Calculated properties

Formula, Symmetry, Case, Theory, Remark, Result, experimental value
InGa3Al2N6, Cm, "+2% biaxial strain in the (001) plane, other dimensions held", r2SCAN, doubtful, hole eff. mass (directional harmonic avg.) 0.621 m_e, -
TaNbMo2C2, P3m1, P3m1 order with 30% unlike pairs, r2SCAN, -, calculated Eg 0.0 eV, -
LiCd2, P6/mmm, on the lattice of LiAg2, LDA, -, calculated Eg 0.0 eV, -
Sb2SeTe2, -, "nanosheet, -1% biaxial strain in its plane", PET-OMat-S (machine-learned potential), without LO-TO splitting, highest optical phonon frequency at Γ 179 1/cm, -
SnMoS4, P-6m2, +3% uniaxial strain along [0001], PET-OMat-S+D3(BJ) (machine-learned potential), without LO-TO splitting, highest optical phonon frequency at Γ 414 1/cm, -
SnSi7C8, Pm, +6.75% shear strain between [010] and [001], PBE, -, total (electronic + ionic) dielectric constant 11, -
Cd2SSe, P3m1, "+1.5% uniaxial strain along [11-20], other dimensions held", PBEsol, -, calculated Eg 0.6 eV, -
B2 MnZn, Pm-3m, -, PBEsol, not the ground state, density of states N(E) averaged over approximately EF ± 0.2 eV 0.519 states/eV per atom; avg. Fermi velocity vF 2.821 10⁵ m/s; near-EF spin polarization -45.23 %; largest on-site spin moment 2.758 μ_B, "Mn0.50Zn0.50 (alloy, β1, CsCl type, Pm-3m): ordered moment = 3.4 μB (for Mn, canted, total Mn moment, neutron diffraction)"